Compound; Case; Method; Remark; per-cell infrared absorption intensity summed over x and y in the surface plane [km/mol]
amorphous SiO2 slab bearing 4.1 OH per square nanometer of surface; "band of the symmetric Si-O stretch of O bonded to C and Si (mixed with the symmetric Si-O stretch of O bonded to two Si; one mode per cell) at the reacting site after the step O-H* + SiPh(OMe)3 → O-SiPh(OMe)2* + MeOH, in-plane cell area of 1.5 nm²"; DFT (PBEsol); "not checked against measurements; one small patch, and a learned potential made the glass; the product may have lower forms; rough, from few k-points"; 150